Simulation summary

| compound | space group | functional | mean atomic volume [Å³ per atom] |
|---|---|---|---|
| rhombohedral PrH2Cl | R-3m | r2SCAN+rVV10 | 16.5 |